Calculated properties

Cu2In3Ga (P-4m2), neutral In vacancy (site 2 of 3), 24-atom cell / DFT (PBEsol) / near-Fermi-level density of states (DOS, window half-width ≈ 0.4 eV): 0.367 states/eV per atom
Ir-Co-Al compound Ir₄CoAl₅ (P4/mmm, no. 123), (110)-oriented surface, thickness t = 6.3 Å / r2SCAN meta-GGA (remark: doubtful) / work function Φ: 5.0 eV
potassium orthovanadate (I-42m, no. 121), (100)-oriented surface, thickness t = 8.3 Å / HSE06 hybrid DFT / mean nearest-neighbor separation: 2.059 angstrom / distance between the top and bottom atomic planes of the slab: 7.651 angstrom / shortest interatomic distance: 1.693 angstrom
MgVO3 (Cmcm), Pd substituting for Mg, 1 in 6 / r2SCAN meta-GGA / maximum atom-resolved spin moment: 0.788 μ_B
IrPdNi4Ge4Si2 (I4mm) / MACE-MPA-0 (machine-learned potential) / mean atomic volume: 14 Å³/atom
La-Sn-Bi compound LaSnBi₂ (C2/m, no. 12) / DFT (PBEsol) / length of lattice vector a: 6.927 angstrom / unit-cell parameter b: 6.937 angstrom / unit cell dimension c: 4.815 angstrom / density: 9.697 g/cm³ / mean nearest-neighbor separation: 3.433 angstrom / mean nearest-neighbour (NN) distance of lanthanum for a coordination number of 12: 3.446 angstrom
LiGaSe2 (P-4m2) / DFT-LDA / calculated band gap: 1.1 eV; vs experiment: LiGaSe2 (Pna21): band gap 3.65 eV (single crystal, 298 K)
Mg2Cd2Se3Te (R3m), (11-20) surface, 6.5 Å film / HSE06 hybrid DFT / E_vac − E_VBM: 6.1 eV
B2 GdAl, (110)-oriented surface, thickness t = 7.6 Å / HSE06 hybrid DFT (remark: doubtful: it includes the strain energy of another functional's geometry) / surface energy σ: 1.1 J m-2
Mn-Pd-Ga compound MnPd₂Ga (P4/mmm, no. 123) / DFT (PBEsol) / near-Fermi-level density of states (DOS, window half-width ≈ 0.4 eV): 0.517 states/eV per atom / spin polarization near the Fermi level: -59.38 % / maximum atom-resolved spin moment: 3.852 μ_B
NbMo₃Se₆Te₂ (P3m1, no. 156) / r²SCAN-L / near-Fermi-level density of states (DOS, window half-width ≈ 0.4 eV): 0.265 states/eV per atom
Lu4PdPt3Si4 (C2) / DFT (PBEsol) (remark: doubtful: it relaxed to a cell whose proportions differ from the given one's by over 8%) / near-Fermi-level density of states (DOS, window half-width ≈ 0.4 eV): 0.571 states/eV per atom / mixing energy relative to LuPtSi and LuPdSi in the I41md structure: -0.310 meV atom⁻¹
Co₄AsSb₃ (Pmm2, no. 25), neutral Co on the Sb site (site 2 of 3), pure-element reservoirs, 32-atom supercell / r2SCAN meta-GGA (remark: doubtful: it includes the strain energy of another functional's geometry) / formation enthalpy: 1.7 eV
La₄Sb₃Bi (I4/mmm, no. 139) / MACE-MPA-0 (machine-learned potential) / G_VRH: 30.98 GPa / VRH-averaged elastic modulus E: 76.85 GPa / stiffness matrix element C11: 117.7 GPa / stiffness matrix element C12: 15.00 GPa / stiffness matrix element C13: 15.13 GPa / stiffness matrix element C33: 117.8 GPa
Cd₆SSe₃Te₂ (Pm, no. 6) / r2SCAN meta-GGA / length of lattice vector a: 7.629 angstrom / unit-cell parameter b: 4.407 angstrom / unit cell dimension c: 10.80 angstrom
Y-Fe-Al-Ga compound Y₂FeAl₄Ga₂ (I4/mmm, no. 139) / MACE-MPA-0 (machine-learned potential) / ΔEf: -0.5 eV per atom
Pt2Ni (I4/mmm), (001) surface, 22.0 Å film / DFT (PBEsol) / work function Φ: 5.7 eV
YNi₄As₂ (yttrium nickel arsenide) (P4₂/mnm, no. 136) / r2SCAN meta-GGA / length of lattice vector a: 7.213 angstrom / unit cell dimension c: 3.732 angstrom / density: 8.098 g/cm³ / mean nearest-neighbor separation: 2.449 angstrom / shortest interatomic distance: 2.379 angstrom
AsSBr (P2₁/m, no. 11), Ge-on-As substitution, on 1 of 8 sublattice sites / HSE06+D3(BJ) (remark: doubtful: it includes the strain energy of another functional's geometry) / substitution energy E_sub: 0.1 eV
Sr₂ZrO₄ (strontium zirconium oxide) (Pbam, no. 55), (010)-oriented surface, thickness t = 15.3 Å / HSE06 hybrid DFT / calculated band gap: 4.2 eV
HfNb4C3 (P63/mmc), Zr substituting for Hf, 16.7% Zr / mBEEF / near-Fermi-level density of states (DOS, window half-width ≈ 0.4 eV): 0.540 states/eV per atom
InAlAsSb (Pmn21), (100) surface, 15.1 Å film / HSE06 hybrid DFT / mean nearest-neighbor separation: 2.543 angstrom / distance between the top and bottom atomic planes of the slab: 13.54 angstrom / shortest interatomic distance: 2.399 angstrom
Fe-Co-Pt-Ni compound FeCoPtNi (R3m, no. 160), (11-20)-oriented surface, thickness t = 6.5 Å / HSE06 hybrid DFT (remark: doubtful: it includes the strain energy of another functional's geometry) / surface energy σ: 1.8 J m-2
Ta-W-Ni-Ga compound TaWNi₁₂Ga₂ (I4/mmm, no. 139) / DFT (PBEsol) / ΔEf: -0.3 eV per atom